DFT results

| compound | space group | case | functional | remark | formation energy [eV] |
|---|---|---|---|---|---|
| hexagonal La2O3 | P-3m1 | neutral O vacancy (6-fold site), 30-atom cell, La-rich | PBEsol | - | 0.56 |
| PtPdNi2Si4 | Pm | neutral Ni-on-Pd antisite, 32-atom cell, from the pure elements | PET-OMat-S (machine-learned potential) | - | 0.00 |
| Ag9InSnSb | P4mm | neutral Ag-site vacancy (VAg) (next to 8 Ag and 4 Sb), 24-atom simulation cell, with respect to the elemental phases | MACE-MPA-0 (machine-learned potential) | - | 0.37 |
| In3GaAs2Sb2 | Pm | neutral Cu interstitial (Cu(i)), 32-atom simulation cell, with respect to the elemental phases | PBEsol | - | 0.47 |
| ordered Ge1.5Si1.5N4 | R3 | neutral N-site vacancy (VN) (next to 2 Ge and 1 Si), 28-atom simulation cell, with respect to the elemental phases | SevenNet-0 (machine-learned potential) | - | 2.50 |
| SnSi2Ge3 | Cm | neutral Si-on-Ge antisite defect (SiGe) (next to 1 Ge, 1 Si and 2 Sn), 36-atom simulation cell, with respect to the elemental phases | SevenNet-0 (machine-learned potential) | - | 0.13 |
| AlBN2 | Cm | neutral B vacancy, 32-atom cell, from the pure elements | LDA | doubtful: it includes the strain energy of another functional's geometry | 8.19 |
| ordered Sb2Se1.5Te1.5 | P-1 | neutral H interstitial (H(i)), 30-atom simulation cell, with respect to the elemental phases | PBE+D3(BJ) | doubtful | 0.96 |